Computed values

[r2SCAN+U] Cr1 Mo1 O6 Si1 (P42nm), at T = 300 K: a-axis lattice thermal conductivity of a single 100 nm grain = 15 W/(m·K), b-axis κ_ph within one 100 nm crystallite = 15 W/(m·K), c-axis lattice thermal conductivity of a single 100 nm grain = 13 W/(m·K)